Computed values

a free-standing (-111) film of 6 cation layers cut from monoclinic (P21/c) HfO2, bare, doped with 1 Y for Hf and 1 interstitial H per 44 Å² cell, dopants in the outermost cation layer by PBEsol on r2SCAN+rVV10 geometries (remark: not checked against measurements) → solution energy (taking up bixbyite Y2O3 and H2O and giving off monoclinic HfO2) -1.605 eV per Y, change in vacuum-level offset upon doping (face nearer the dopants minus far face) -0.97 eV